Simulation summary

| formula | symmetry | case | functional | remark | result |
|---|---|---|---|---|---|
| HoAl3Cl12 | P3112 | (2-1-12) surface | r²SCAN+rVV10 | perhaps lowered by a distortion | surface energy γ 0.18 J/m² |
| ordered Mg0.5Zn0.5S | Pna2_1 | temperature: 300 | r2SCAN meta-GGA | - | c-axis lattice thermal conductivity at 300 K from the Boltzmann transport equation with r2SCAN 13.47 W/(m K) |
| Au2Pt3 | R-3m | - | r2SCAN meta-GGA | - | atomic volume 16.1 A^3/atom |
| AlCdSbS | R3m | - | AMSET without the carriers' screening of phonons (r²SCAN's bands fitted to HSE06's, with spin-orbit coupling) | - | p-type carrier mobility at 300 K computed with AMSET 183 cm²/Vs; p-type PF_max (AMSET, 300 K) 5.3 μW/(cm K²); p-type Seebeck coefficient S (10¹⁹ cm⁻³, 300 K, AMSET) 184 uV/K; dimensionless figure of merit at 300 K, optimized over hole concentration, for an assumed phonon thermal conductivity 0.14; AMSET-calculated p-type mobility at 300 K along the axis with the second-highest mobility 264 cm²/Vs; Fröhlich scattering rate for holes in the pristine material at 300 K 32.5 per ps |